Formula  System  Theory  ECN(Ba)  Average length of bonds to Ba [angstrom]  ECN(Hf)  Average length of bonds to Hf [angstrom]  ECN(Zr)  Average length of bonds to Zr [angstrom]
antipolar orthorhombic (Pbca) Hf0.5Zr0.5O2 doped with 3.12 cat.% Ba, charge-compensated by oxygen vacancies on 1.56% of the O sites  polar-phase (111) in-plane lattice, ε∥ = +2%, this phase in its lowest-energy epitaxial orientation, single quasirandom Zr16Hf15BaO63 supercell  r2SCAN+rVV10  7.5  2.640  6.6  2.141  6.6  2.159